Simulation summary

With GGA-PBE, we obtain for Li₇TaAs₄ (space group No. 15) (remark: doubtful: it includes the strain energy of another functional's geometry) an E_form of -0.69 eV atom⁻¹.
With PET-OMat-S (machine-learned potential), we obtain for ordered Sc₀.₅Al₀.₅N (space group No. 6) an E_form of -1.53 eV atom⁻¹.
Calculations on PtSbSe₃ (space group No. 12) with vdW-DF2 yield an E_form of -0.15 eV atom⁻¹.
Calculations on YFe₄Sn₄Ge₂ (space group No. 121) with GGA-PBE yield an E_form of -0.17 eV atom⁻¹.
Calculations on Mg₂Cd₂SeTe₃ (space group No. 42) with GGA-PBEsol yield an E_form of -0.66 eV atom⁻¹.
With MACE-MPA-0 (machine-learned potential), we obtain for In3AlO6 (space group R32) (R3 order with 38% unlike pairs) an E_form of -2.04 eV atom⁻¹.
Calculations on Lu₂IrCoC₂ (space group No. 47) with r²SCAN (remark: doubtful: it includes the strain energy of another functional's geometry) yield an E_form of -0.54 eV atom⁻¹.
With r2SCAN+rVV10, we obtain for HfZrTiS6 (space group P3m1) (remark: doubtful: it includes the strain energy of another functional's geometry) an E_form of -1.43 eV atom⁻¹.
Calculations on TiNi₁₅Al₄ (space group No. 123) with GGA-PBE yield an E_form of -0.45 eV atom⁻¹.
Calculations on ScNbAs₂ (space group No. 187) with GGA-PBEsol yield an E_form of -0.96 eV atom⁻¹.
Calculations on tungsten hexachloride (space group No. 229) with LDA (remark: doubtful: it includes the strain energy of another functional's geometry) yield an E_form of -1.02 eV atom⁻¹. When WCl6 (R-3) is measured, the formation enthalpy is -593.7 kJ/mol (298.15 K).
With rSCAN, we obtain for MgZn₄S₃Se₂ (space group No. 160) (remark: doubtful: it includes the strain energy of another functional's geometry) an E_form of -1.05 eV atom⁻¹.
Calculations on GaNO₄ (space group No. 152) with MACE-MPA-0 (machine-learned potential) yield an E_form of -0.67 eV atom⁻¹.
Calculations on W₃CoGe₂Si₆ (space group No. 12) with GGA-PBE yield an E_form of -0.12 eV atom⁻¹.
With GGA-PBEsol, we obtain for barium aluminum tantalate (space group No. 225) an E_form of -3.12 eV atom⁻¹.
With GGA-PBEsol, we obtain for Ni₄HgGe (space group No. 187) an E_form of -0.02 eV atom⁻¹.
With LDA, we obtain for Pb₂TiCrO₆ (space group No. 123) an E_form of -2.20 eV atom⁻¹.
With PET-OMat-S (machine-learned potential), we obtain for FePtGeSi (space group No. 4) an E_form of -0.28 eV atom⁻¹.
With LDA, we obtain for HfSn₃S₄O₄ (space group No. 65) (remark: doubtful: it includes the strain energy of another functional's geometry) an E_form of -1.35 eV atom⁻¹.
Calculations on GaAl₂N₃ (space group No. 8) with PET-OMat-S (machine-learned potential) yield an E_form of -1.14 eV atom⁻¹.
With MACE-MPA-0 (machine-learned potential), we obtain for Cd8Se2Te3S3 (space group Pm) an E_form of -0.56 eV atom⁻¹.
With rev-vdW-DF2, we obtain for B4N3P (space group P-6m2) an E_form of -0.30 eV atom⁻¹.
Calculations on Sr₃SbCl₃ (space group No. 221) with PBE+D3 (remark: doubtful: it includes the strain energy of another functional's geometry) yield an E_form of -2.00 eV atom⁻¹.
With MACE-MPA-0 (machine-learned potential), we obtain for Li₂TaNbO₆ (space group No. 146) an E_form of -2.76 eV atom⁻¹.
With GGA-PBE, we obtain for PZT 50/50 (space group No. 123) an E_form of -2.34 eV atom⁻¹.
Calculations on cubic PZO (started as Pmmm) with LAK (remark: doubtful: it includes the strain energy of another functional's geometry) yield an E_form of -2.79 eV atom⁻¹.
Calculations on BaMgMnSn2 (space group P4/nmm) with GGA-PBE yield an E_form of -0.31 eV atom⁻¹.
With r²SCAN, we obtain for HfZrGe₂O₈ (space group No. 6) an E_form of -2.74 eV atom⁻¹.
With SevenNet-0+D3(BJ) (machine-learned potential), we obtain for Cd₂ZnO₃ (space group No. 44) an E_form of -1.17 eV atom⁻¹.
Calculations on zirconium dioxide (space group No. 12) with GGA-PBE yield an E_form of -3.41 eV atom⁻¹. Experimentally, ZrO2 (baddeleyite, P21/c) has a formation enthalpy of -3.8022 eV/atom (298 K).
With SevenNet-l3i5 (machine-learned potential), we obtain for MoH (space group No. 131) (remark: doubtful: it relaxed to a cell whose proportions differ from the given one's by over 8%) an E_form of 0.33 eV atom⁻¹.
With GGA-PBE, we obtain for Sr₂ScNbO₆ (space group No. 123) an E_form of -3.09 eV atom⁻¹.